Calculated properties

| Crystal | Theory | Remark | Result |
|---|---|---|---|
| ring cleavage of surface-bound cyclo[CCCH(O)CHCH] to give the open-chain species CHCHCCCHO* on Mo(321) | harmonic transition-state theory on r2SCAN+rVV10//rev-vdW-DF2 | the same calculation in rev-vdW-DF2 missed its lab check on barriers | log10 k_fwd (s⁻¹) at 200 °C 9.2; log10 k_fwd (s⁻¹) at 300 °C 9.9; log10 k_fwd (s⁻¹) at 400 °C 10.4; log10 k_r (s⁻¹) for the reverse reaction at 300 °C 5.1 |
| SiHCH3(a) → SiCH3(a) + H(a) on the Ru(0001) facet | harmonic transition-state theory on RPBE//rev-vdW-DF2 | a bond is so stretched that an adsorbate may be little more than its pieces | log10 k_fwd (s⁻¹) at 200 °C 12.1; log10 k_fwd (s⁻¹) at 300 °C 12.3; log10 k_fwd (s⁻¹) at 400 °C 12.5 |